Simulation summary

We ran WC on ZrNi2P2 (I4/mmm) and found that its energy of formation is -0.95 eV per atom.
We ran evGW0@PBEsol on In2Al3PAs4 (Imm2) and found that its theoretical smallest direct gap is 1.848 eV.
We ran r2SCANh on CdZn5Se4Te2 (P31m) and found that its theoretical band gap is 1.94 eV.
When Lu2Si2O7 (Fd-3m) is calculated with r2SCAN meta-GGA, the mean electron mass is 1.22 electron masses.
We ran HSE06 hybrid DFT on ScVIr6 (P4/mmm) (+2.25% [100]/[001] shear strain) and found that its density of states within about 0.2 eV of the Fermi level is 0.507 states/eV per atom.
We ran r2SCAN meta-GGA on La4AgS7 (C2/m) (under biaxial strain of +1.2% in the (010) plane) and found that its lattice constant a is 15.55 Å, its lattice constant b is 4.845 Å, its lattice constant c is 10.83 Å, its density is 4.798 g/cm³, its mean distance to the nearest neighbour is 2.691 Å and its shortest distance from La to its first shell of neighbours is 2.761 Å.
When Ru5Pd2Si2Ge2 (P3m1) is calculated with DFT (PBEsol), the theoretical band gap is 0.00 eV.
When Pb5ZnSe6 (C2/m) (uniaxially strained by +1% along [001]) is calculated with GW (G₀W₀@HSE06), the theoretical smallest direct gap is 1.118 eV.
When LiCdI3 (C2/m) (uniaxially strained by +1.6% along [100]) is calculated with PBEsol+D3, the theoretical band gap is 2.60 eV.
We ran r2SCAN+D3(BJ) on HfW2O8 (P-3m1) and found that its energy of formation is -2.69 eV per atom.
We ran HSE06+D3(BJ) on C13H10N4O5 (C2) (remark: doubtful) and found that its mean electron mass is 3.26 electron masses.
We ran MACE-MPA-0 (machine-learned potential) on Sn3O4 (Pbam) and found that its volume is 16.7 Å³ per atom.
We ran r2SCAN+rVV10 on HfPtO4 (Cmmm) (initial space group Cmmm) (remark: doubtful: it includes the strain energy of another functional's geometry) and found that its energy of formation is -2.28 eV per atom.
When Ca2NbN3 (C2/c) (-3% biaxial strain in the (010) plane, other dimensions held) is calculated with vdW-DF-cx, the theoretical band gap is 2.08 eV.
We ran DFT (PBEsol) on Sr2TiIrO6 (C2/m) and found that its density of states within about 0.2 eV of the Fermi level is 0.428 states/eV per atom.
We ran HSE06 hybrid DFT on BeCu2ZrS4 (Fmm2) and found that its volume is 18.6 Å³ per atom.
We ran PBEsol+DMFT on BaMnSb (P4/nmm) (remark: not the ground state) and found that its theoretical band gap is 0.00 eV.
We ran r2SCAN meta-GGA on LaPtSbO6 (P312) and found that its theoretical smallest direct gap is 2.827 eV.
When Ir2Te (P63/mmc) is calculated with MS0, the density of states within about 0.2 eV of the Fermi level is 0.911 states/eV per atom.
When SrHgSn2 (Cmcm) is calculated with MS-PBEl, the theoretical band gap is 0.00 eV.
When K4Ta3NbO12 (Im-3m) is calculated with r2SCANh, the theoretical smallest direct gap is 3.203 eV.
We ran LAK on C2H4N2S2 (P2_1/c) and found that its theoretical band gap is 2.60 eV.
We ran PET-MAD-S 1.6+D3(BJ) (machine-learned potential) on LaFCl2 (R3m) (uniaxially strained by +0.5% along [1-100]) and found that its volume is 23.2 Å³ per atom.
When ReIr3 (P6_3/mmc) is calculated with WC (remark: doubtful), the density of states within about 0.2 eV of the Fermi level is 0.780 states/eV per atom.